{"compound": "the aqueous cleavage of the Ga-O bond of Ga(OH)2(H2O)-OSn(OH)3 (a cluster model of an oxide of In, Ga, Zn or Sn, such as IGZO or ITO) by acid hydrolysis with H3O⁺", "system": "3 further explicit waters, etchant at 1 mol/L, hydrolysis", "method": "ωB97M-V/SMD//B3LYP-D4", "remark": "this method missed its lab check; includes the metal's uptake of water; the metal may hold too few waters; forms with a further bridge, which can be much lower, were left out", "electronic energy of the transition state relative to the separated reactants (Ga-O breaks and H transfer) [kJ/mol]": -117.0, "electronic energy ΔE of the product complex referenced to the free reactants [kJ/mol]": -130.7}
{"compound": "Ge-Ge bond oxidation of GeH(GeH3)2-GeH3 (germanium cluster model) by peracetic acid with HF in aqueous solution", "system": "3 extra explicit H2O, preassociated etchant at 1 mol/L, concerted oxidation", "method": "ωB97M-V/SMD//B3LYP-D4", "remark": "this method missed its lab check; probably too high, as this functional overestimates saddles with a long O-O bond", "electronic energy of the transition state relative to the separated reactants (2 Ge-O bonds form, Ge-Ge breaks, O-O breaks and H transfer) [kJ/mol]": 101.6}
{"compound": "aqueous acid hydrolysis with H3O⁺ of the Hf–O bond of Hf(OH)3–OSi(OH)3 (cluster model of Hf silicate)", "system": "hydrolysis reaction, 3 additional explicit waters, etchant concentration 1 mol/L", "method": "ωB97M-V/SMD//B3LYP-D4", "remark": "this method missed its lab check; includes the metal's uptake of water; the metal may hold too few waters; forms with a further bridge, which can be much lower, were left out", "relative electronic energy of the Hf–O cleavage transition state (separated reactants as zero) [kJ/mol]": -110.2}
{"compound": "aqueous oxidation of the Ge-Ge bond of GeH3-GeH3 (a cluster model of germanium) by H2SO5", "system": "3 extra explicit H2O, preassociated etchant at 1 mol/L, concerted oxidation", "method": "ωB97M-V/SMD//B3LYP-D4", "remark": "this method missed its lab check; probably too high, as this functional overestimates saddles with a long O-O bond", "electronic energy of the transition state relative to the separated reactants (2 Ge-O bonds form, Ge-Ge breaks, O-O breaks and 2 H transfers) [kJ/mol]": 112.7}